Simulation summary

additional He atom in a-Ta<sub>4</sub>N<sub>5</sub>, results from individual cells averaged
functional: DFT (r2SCAN)
remark: not checked against measurements; a cell of the glass isn't fully settled; a learned potential made the glass
zero-point correction to the solution energy at the most stable site (from He gas): 0.07 eV